KNaTh2Mg4P4N2 (P4mm) / HSE06 hybrid DFT / calculated least direct gap: 2.05 eV
InAlAs2 (Pca21) / HSE06 hybrid DFT / calculated least direct gap: 1.60 eV / calculated band gap with spin-orbit coupling: 1.49 eV